In$_2$Ga$_5$P$_7$ in R3m
functional: GGA-PBEsol
electron effective mass: 0.16 electron masses

Cu$_2$ZnTiSe$_4$ in I$\bar{4}$2m
functional: SCAN+rVV10
remark: doubtful: it includes the strain energy of another functional's geometry
formation energy: -0.7 eV per atom